Q: What does LAK on r2SCAN geometries give for an O atom (bonded to 3 Ga and 1 Zn; 3.91 Å from the defect) at interstitial H (charge -1; as a hydroxyl; nearest metals Zn at 2.4 Å, Zn at 2.5 Å, Zn at 2.6 Å, Zn at 2.8 Å and Ga at 2.8 Å) in amorphous Ga-Zn oxide (Ga:Zn = 2:1) (remark: such values missed their lab check; a learned potential made the glass; metals trap two of the electrons, and in HSE06 such forms are almost never as stable as charge +1; includes a lasting rearrangement of the glass)?
A: The NQCC C_Q for ¹⁷O is -3.23 MHz.

Task: estimate the r2SCAN + transition-state theory result for O-vacancy defect in a-InGaZnO4 cooled at 270 K ps⁻¹ (sample #3, 168 atoms) (remark: a learned potential made the glass; not checked against measurements; corrected for the glass's own relaxation).
Answer: log₁₀(D / cm² s⁻¹) at 100 °C for EF = E_CBM, including trapping at q = 0 -20.4, log₁₀(D / cm² s⁻¹) at 200 °C for EF = E_CBM, including trapping at q = 0 -16.5, log₁₀(D / cm² s⁻¹) at 300 °C for EF = E_CBM, including trapping at q = 0 -13.9 and log₁₀(D / cm² s⁻¹) at 400 °C for EF = E_CBM, including trapping at q = 0 -12.2

Task: estimate the PBE0-D3(BJ) result for the gas-phase reaction [ScPh3]2 → 2 ScPh3 (remark: not checked against measurements).
Answer: enthalpy of dissociation at 298 K 270.8 kJ/mol and ΔS_rxn at 298 K and 1 bar 220 J/(mol K)

Q: What does scalar-relativistic Hartree-Fock give for a single gas-phase pair of neutral Sr and I atoms (pair energy minus the sum of the isolated-atom energies, lowest state found) (remark: not checked against measurements)?
A: The V(r = 2.4 Å) is -0.345 eV and the V(r = 2.6 Å) is -1.898 eV.